Simulation summary

Calculations on HCOOH adsorbed on hydroxylated wurtzite ZnO(0001), with 5.6 bridging OH per nm² (coverage 0.92 per nm², intact) with r²SCAN+rVV10 (remark: the slab has an unscreened polarization field; at best metastable, as a reacted form is lower in r2SCAN+rVV10; a bond of the surface opens) yield a shortest bond from adsorbate O to surface Zn of 1.98 Å, a shortest bond from adsorbate C to surface O of 1.48 Å, a shortest hydrogen bond (O-H···O, from the adsorbate's H to the acceptor) of 1.67 Å, a largest change in C-O bond length on adsorption of 0.138 Å, a largest change in O-H bond length on adsorption of 0.033 Å and a largest change in C-H bond length on adsorption of 0.003 Å.